Computed values

orthorhombic CuSbS [Pnma, #62] | r2SCAN+rVV10 | formation energy from the elements: -0.2 eV atom⁻¹
spinel HgAl2S4(100) slab | r²SCAN | E_surf: 0.5 J/m²
Ga2GeSe [I-42d] | HSE06 | formation energy from the elements: -0.3 eV atom⁻¹
cubic Mg6Ni16As7 [Fm-3m, #225] | r²SCAN | volume: 13 Å³/atom
cubic BaSrBiInO6 [F-43m, #216] | B3LYP | theoretical direct band gap: 1.17 eV | density ρ: 7.05 g/cm3 | energy relative to the most stable decomposition products: 52 meV atom⁻¹
monoclinic Zr2IrZn [P2_1/m, #11] | r²SCAN | density ρ: 9.75 g/cm3 | energy relative to the most stable decomposition products: -15 meV atom⁻¹ | cohesive energy E_c: 5.69 eV atom⁻¹ | electronic density of states at the Fermi level N(E_F): 0.44 per eV per atom
wurtzite-derived Zn2PN3 | r2SCAN+rVV10 (remark: no self-trapped carrier was found) | E_ST (hole): 0.00 eV
tetragonal Hf2ReB2 [P4/mbm, #127] | r²SCAN | density ρ: 14.46 g/cm3 | energy relative to the most stable decomposition products: -34 meV atom⁻¹ | cohesive energy E_c: 7.35 eV atom⁻¹ | electronic density of states at the Fermi level N(E_F): 0.22 per eV per atom